Simulation summary

According to LDA, MoHfC2 [P-3m1] (on the lattice of MoCrC2) has a theoretical bandgap of 0.00 eV. At the B3LYP level, La4Se3S2O2 [Amm2] shows a theoretical direct gap Eg,dir of 2.285 eV. At the r²SCAN level, Ag3Cu3Sn2 [P-6m2] (-2.4% uniaxial strain along [1-100]) shows a V/N of 16.5 A^3/atom. At the PET-OMat-S+D3(BJ) (machine-learned potential) level, Ge3S5Se [P3m1] shows an incompressibility of 44 GPa. At the PBE level, GdPtHgMg [F-43m] shows a crystallographic density Dx of 11.19 g/cm3, a mean nearest-neighbour (NN) spacing of 3.030 Å, a cell length a of 6.997 Å and a mean distance d_avg of the 8 nearest atoms from the Mg site of 3.030 Å. According to SevenNet-l3i5 (machine-learned potential), PtRuGeSi [Pm] has a G_VRH of 41.88 GPa and an E_Hill of 116.0 GPa. According to PBE, HfWCSi [R3m] has a DOS near EF (about ±0.2 eV) of 0.392 states/eV per atom and an average vF of 3.894 10⁵ m/s. At the PET-OMAD-S (machine-learned potential) level, ordered Sn0.5Si0.5O2 [Cmmm] shows a frequency of the lowest Γ-point optical mode (negative values denote imaginary frequencies) of 136.3 cm-1. At the PBEsol level, GeWO5 [Amm2] shows a crystallographic density Dx of 6.418 g/cm3, a mean nearest-neighbour (NN) spacing of 1.862 Å, a cell length a of 3.701 Å, a unit-cell parameter b of 3.741 Å, a length of lattice vector c of 12.58 Å and a mean distance d_avg of the 5 nearest atoms from the Ge site of 1.892 Å. According to PBEsol, 24R-ZnS [R3m] (-1% uniaxial strain along [0001]) has a theoretical direct gap Eg,dir of 2.104 eV. Experiment gives unstrained ZnS (sphalerite, F-43m) a band gap of 3.6 eV (at Γ). At the PBEsol level, Na2HPO4 [P2_1] (uniaxial [010] strain of +0.5%) shows an elastic strain energy of 0.041 meV per atom and a longitudinal stress in uniaxial tension (+) or compression (−) of 0.315 GPa. According to PBEsol, Ti4BNS2 [P-3m1] has a V/N of 12.3 A^3/atom.